{"formula": "fcc titanium", "case": "under biaxial strain of -3% in the (110) plane", "xc": "PBEsol", "DOS within ~0.2 eV of E_F [states/eV per atom]": 1.589, "⟨v_F⟩ [10⁵ m/s]": 3.674, "strain energy [meV atom⁻¹]": 17.78, "half-trace of the in-plane stress tensor (compression negative) [GPa]": -5.420}